DFT results

Compound; Space group; Case; Functional; Density of states within about 0.2 eV of the Fermi level [states/eV per atom]
VW8Mo4; R-3m; (10-11) surface, 3.8 Å film; GAM; 1.196
ordered PtGe₀.₅Sn₀.₅(100); Pmmn, no. 59; 4.0-Å-thick slab; DFT (LDA); 0.567
Nb2MoGa2; P4/mbm; (100) surface, 13.5 Å film; hybrid DFT (HSE06); 0.444
Hf₂Co₂Zn; -; film with its surfaces parallel to the (010) planes, ~10 Å thick, indexed on the ordered crystal's axes, outermost Co replaced by Ni; hybrid DFT (HSE06); 0.557